DFT results

At the DFT (PBEsol) level, a neutral missing Pt atom (site 3 of 4) in PdPt9Hf2 (space group P4/mmm) (24 atoms per supercell, pure elements as reference) (remark: doubtful) shows a formation energy of 2.15 eV. At the PBEsol+U level, the (010) surface of HNiOCl (space group R3m) (9.7 Å film) shows a maximum local spin moment of 1.725 Bohr magnetons. According to HSE12s+SOC, the (0001) surface of YbAl2Ge2 (space group P-3m1) (6.7 Å film) (remark: doubtful) has an electron affinity (EA) of 3.88 eV. According to r2SCAN meta-GGA, Pt2Pd4LaSb (space group P-4m2) has a computed band gap of 0.00 eV. At the DFT (PBEsol) level, Pd replacing Rh in PtRhGe (space group F-43m) (1 out of 8) shows a substitution energy E_sub of -0.12 eV. At the r2SCAN+D4 level, a neutral Bi antisite on the I site in a sheet of Bi2O2BrI (24-atom host supercell) shows a total spin magnetic moment of the cell of 2 Bohr magnetons and a maximum local spin moment of 1.168 Bohr magnetons. At the DD-RSH-CAM level, a neutral missing Cs atom (next to 2 H) in Cs4TeHI (space group I4mm) (35-atom host supercell) (remark: doubtful: the k-mesh, or the interpolation on it, may be too coarse) shows a computed largest E_g near the Fermi energy of 2.946 eV. According to r2SCAN+SOC, a neutral Mg vacancy in MgZr3Ti2 (space group P4/mmm) (24-atom cell, from the pure elements) (remark: doubtful: it includes the strain energy of another functional's geometry) has a formation energy of 1.88 eV. According to HSE06 hybrid DFT, the (11-20) Zn3Be2Se5 surface (space group R3m) (film thickness 7.7 Å) has an electron affinity (EA) of 3.10 eV. According to HSE06 hybrid DFT, the (010) Sc2Fe2CSn2 surface (space group C2/m) (film thickness 6.7 Å) has a work function Φ of 3.94 eV. At the r2SCAN meta-GGA level, a neutral missing Pt atom in Pt2Cr (space group Fmmm) (36-atom host supercell) shows a D(E) averaged from about 0.4 eV below to about 0.4 eV above E_F of 0.665 states/eV per atom, a spin polarization near the Fermi level of 0.77 %, a total spin magnetic moment of the cell of 0.217 Bohr magnetons and a maximum local spin moment of 3.044 Bohr magnetons. At the r2SCAN meta-GGA level, Ge replacing O (4-fold site) in barium zirconate (space group I4/mcm) (1 out of 24) shows a total spin magnetic moment of the cell of 2 Bohr magnetons and a maximum local spin moment of 0.700 Bohr magnetons.